We ran BEEF-vdW on LaPd4Sn6 (I-42m) and found that its density of states N(E) averaged over approximately EF ± 0.4 eV is 0.517 states/eV per atom.
When a thin film exposing the (001) face of AuCuIn (about 14 Å thick (on the ordered crystal's own axes), with Pd for the outermost In) is calculated with r2SCAN, the E_vac − EF is 5.01 eV.